rVV10 gives a sheet of Ta3CSe3 in R-3 (1 layer) (remark: doubtful: the average over energy may be far from the value at the Fermi level itself, and can even change the other way) an electronic DOS in a window of about ±0.2 eV centered on the Fermi energy of 0.430 states/eV per atom. PBEsol predicts that a (100) film of Pt2Pd3Zn2 (about 13 Å thick, orientation given in the ordered crystal's axes, with gold in place of the outermost palladium) has an electronic DOS in a window of about ±0.2 eV centered on the Fermi energy of 0.563 states/eV per atom. HSE06 gives KTl2TaSe4 in I-42m a calculated largest energy gap near the Fermi level of 2.934 eV and a calculated energy of the lowest unoccupied state relative to the highest occupied state of 2.934 eV. TM predicts that a (100) film of LaTaGe (film thickness ~8 Å, plane indexed on the ordered lattice) has a workfunction of 3.35 eV. r2SCAN predicts that a sheet of MgV2Cl6 in C2/m (2 layers) (remark: not the ground state; doubtful) has an electron effective mass of 1.66 m₀. SOGGA predicts that Mg2CdHgTe4 in P3m1 has an electron effective mass of 0.06 m₀. HSE12 gives Cu2HgSnSe3S in Cm a calculated band gap E_g of 0.73 eV. r2SCAN predicts that substitutional barium on the yttrium site in YScO3 in Imma (Ba doping level: 12.5%) has a calculated largest energy gap near the Fermi level of 4.139 eV and a calculated energy of the lowest unoccupied state relative to the highest occupied state of 0.122 eV. As measured, YScO3 (amorphous) has a band gap of 6.0 eV (film). r2SCAN predicts that a neutral arsenic-on-phosphorus antisite in CdSiAsP in I212121 (32-atom supercell, referenced to the pure elements) has a ΔE_f of 0.17 eV. WC predicts that a neutral bromine-site vacancy in a sheet of Bi2O2ClBr (in-plane strain ε_xx = ε_yy = -2%, 24 atoms per cell) (remark: doubtful: the moment doesn't fit the electron count, so bands are partly filled on this k-mesh) has a net spin magnetization integrated over the cell of 0.778 Bohr magnetons and a largest atomic spin magnetic moment of 0.019 Bohr magnetons. WC predicts that a (0001)-oriented surface of MoRu2 in P63/mmc (6.5 Å slab) (remark: doubtful: it includes the strain energy of another functional's geometry) has a surface formation energy of 2.58 J/m2. HSE06 gives a (100)-oriented surface of Y2Sb in I4/mmm (4.4 Å slab) an electronic DOS in a window of about ±0.2 eV centered on the Fermi energy of 1.133 states/eV per atom. vdW-DF3-opt2 gives Ba2CPNBr2 in Cm a ΔE_f of -1.41 eV atom⁻¹. PBEsol predicts that Co6Fe3AlIn2 in Immm has a ΔE_f of -0.06 eV atom⁻¹. PET-OMat-S+D3(BJ) (machine-learned potential) predicts that a sheet of MoSSe in Pmma (1 layer thick) has a ΔE_f of -0.75 eV atom⁻¹. r2SCAN predicts that a neutral iridium-site vacancy in Ba2IrAgC in P4/mmm (30-atom host supercell) has an electronic DOS in a window of about ±0.4 eV centered on the Fermi energy of 0.478 states/eV per atom. HSEsol predicts that the (101) surface of Zr5AlPb2 in I4/mcm (4.9 Å film) has an electronic DOS in a window of about ±0.2 eV centered on the Fermi energy of 0.726 states/eV per atom. r2SCAN predicts that Si substituting for Ge (next to 4 Ge and 4 Zr) in ZrAuGe2 in P4/nmm (1 in 16) has a substitutional energy of 0.09 eV. PBEsol gives a (100)-oriented surface of RhAsP in P21/c (10.9 Å slab) (remark: doubtful: the gap is so narrow that the bands may be crossed or inverted) a calculated band gap E_g of 0.13 eV. PBEsol predicts that a (010)-oriented surface of Mg6InBi5 in P-1 (19.6 Å slab) has a surface formation energy of 0.47 J/m2. PET-OMat-S (machine-learned potential) gives HfNiSi2 in P4/nmm an elastic tensor component C44 of 111.3 GPa, a Poisson's ratio (Voigt–Reuss–Hill average) of 0.245, a longitudinal sound velocity v_l (polycrystalline) of 5.604 km/s, a transverse acoustic velocity v_T in polycrystalline form of 3.258 km/s and a Debye temperature (elastic) of 437.1 K. HISS gives a (010)-oriented surface of Sc2GaAlN4 in C2/m (7.7 Å slab) an electron affinity χ of 2.19 eV. HSE06+D3 predicts that WMoS2Se2 in C2/m has an a-axis length of 26.66 angstrom, a b lattice parameter of 3.204 angstrom, a c-axis lattice parameter of 5.551 angstrom, a mass density of 7.187 g/cm3, a mean distance to the closest neighbouring atom of 2.427 angstrom and a lattice parameter β (conventional cell) of 102.0 deg. r2SCAN gives a neutral Ag vacancy (next to 2 Zn) in Ca2Ag5Zn2 in P4/mmm (36-atom cell, from the pure elements) a ΔE_f of 0.58 eV.